Simulation summary

formula; symmetry; case; functional; remark; result
CaLaAgTe3; P21/m; -; r2SCAN+rVV10; -; "Ag rms displacement from equilibrium along a, ⟨u_a²⟩^(1/2), at 298 K 0.152 Å; b-axis RMS displacement of Ag at 298 K 0.129 Å; root mean square atomic displacement (Ag, ∥ c, 298 K) 0.125 Å; Ca rms displacement from equilibrium along a, ⟨u_a²⟩^(1/2), at 298 K 0.106 Å; b-axis RMS displacement of Ca at 298 K 0.105 Å; root mean square atomic displacement (Ca, ∥ c, 298 K) 0.117 Å"
BaSm2S4; Pnma; T = 600 K; r2SCAN+rVV10; -; "cubic-to-harmonic force ratio in percent at classical thermal displacements 26; % of heat-carrying phonon scattering from 4ph processes 9; coherences' conductivity κC as a percentage of total lattice thermal conductivity 15"
ZnSc2GeO6; R3; -; DFT (r2SCAN); -; "n (E ⊥ c) 2.084; nc 2.036"
Ca2ZnAsP; Cmc21; -; DFT (r2SCAN); -; "electron Fröhlich coupling constant 0.758; conduction-band polaron binding energy 25 meV; polaron-renormalized electron effective mass 0.43 m₀; hole Fröhlich coupling constant 0.730; stabilisation energy of the hole polaron 24 meV; polaron-renormalized hole effective mass 0.42 m₀"
CoGaGe; P4/nmm; -; DFT (r2SCAN); -; "average self-force constant of Co 140 N/m; average self-force constant of Ga 126 N/m; average self-force constant of Ge 152 N/m"
YAlSe3; Ama2; -; r2SCAN and r2SCAN+rVV10; -; low-frequency dielectric constant 9.0
In2AlSb3; I-4m2; -; r2SCAN+rVV10 and r2SCAN; -; "elastic modulus c11 88.8 GPa; elastic modulus c12 22.5 GPa; elastic modulus c13 38.4 GPa; elastic modulus c33 71.8 GPa; elastic modulus c44 32.6 GPa; elastic modulus c66 17.1 GPa"
K2PtH4; P42/mnm; holes; HSE06 + SOC; The holes are so heavy that they may hop rather than move in bands, which the calculation assumes; "S at carrier concentration 1e+18 cm⁻³ and T = 900 K 855 μV/K; S at carrier concentration 1e+19 cm⁻³ and T = 900 K 657 μV/K; S at carrier concentration 1e+20 cm⁻³ and T = 900 K 458 μV/K; S at carrier concentration 1e+21 cm⁻³ and T = 900 K 256 μV/K"